Simulation summary

ordered W0.5Mo0.5, slab cut parallel to the (100) plane, ca. 8 Å thick, outermost molybdenum exchanged for rhenium by DFT (PBE) => vacuum work function 4.20 eV
monoclinic MoSTe [Cm], Sc_Mo (site 1 of 3), sublattice concentration 1/9 by DFT-LDA => substitution energy E_sub -0.57 eV
(010) orthorhombic ordered Ta0.5Nb0.5P surface [Pmm2], slab thickness = 8.3 Å by DFT (r2SCAN) => γ_surf 2.84 J m-2
tetragonal GaLi5N2Te [P4/mmm], Sb_Te, sublattice concentration 1/4 by DFT (PBEsol) (remark: doubtful: the moment doesn't fit the electron count, so bands are partly filled on this k-mesh) => M_tot per cell 0.851 μ_B, maximum site-projected spin moment 0.134 μ_B
(11-20) hexagonal CaHCl surface [P6_3/mmc], slab thickness = 5.8 Å by HSE06@PBE => EA 1.10 eV
(100) orthorhombic ordered PtGe0.5Si0.5 surface [Pmn2_1], slab thickness = 5.5 Å by DFT (PBE) => vacuum work function 4.73 eV
monoclinic GaIn5Se6 [Cm], nanosheet, 1-layer by PET-MAD-S 1.6+D3(BJ) (machine-learned potential) => cleavage energy 0.30 J m-2
monoclinic GaAlZrHf5N2 [Cm] by PET-MAD-S 1.6 (machine-learned potential) => bulk modulus 130 GPa